Calculated properties

compound, symmetry, case, functional, remark, result
quartz (SiO2), "P3221, no. 154", "substitutional Y impurity at the Si site, charge +1, spin 1, about C1 symmetry, nucleus: O with 1 Si at 1.59 Å and 1 Y at 2.06 Å, 2.59 Å from the atom with the most spin", r2SCAN on HSE06 geometries, "a lower, rearranged state exists", e²qQ/h for ¹⁷O -2.52 MHz; Voronoi spin population of the atom 0.074 electrons
monoclinic HfO2, P21/c, "C on O's site next to F on O's site, charge +2, spin 1/2, on the O site with 3 Hf at a mean 2.08 Å and the O site with 3 Hf at a mean 2.08 Å, about C1 symmetry, nucleus: O with 4 Hf at 2.12 to 2.25 Å, 3.19 Å from the atom with the most spin", r2SCAN on HSE06 geometries, -, e²qQ/h for ¹⁷O -0.88 MHz; Voronoi spin population of the atom 0.018 electrons
theta-Al2O3, -, "vacant O site, charge +1, spin 1/2, on the O site with 3 Al at a mean 1.83 Å, about Cs symmetry, nucleus: O with 4 Al at 1.84 to 1.99 Å, 4.19 Å from the atom with the most spin", r2SCAN on HSE06 geometries, this charge is never the stable one, e²qQ/h for ¹⁷O -1.83 MHz; Voronoi spin population of the atom 0.027 electrons
monoclinic ZrO2, -, "C interstitial defect, charge +1, spin 1/2, about C1 symmetry, nucleus: O with 3 Zr at 2.02 to 2.13 Å, 2.56 Å from the atom with the most spin", DD-PBE0 on HSE06 geometries, "this charge is never the stable one; the sign means little, as η is near 1", e²qQ/h for ¹⁷O -0.76 MHz